Calculations on Pb₂Si₃C₂Ge₃ (space group R3m, No. 160) with DFT (PBEsol) yield an average volume per atom of 19.3 A^3/atom.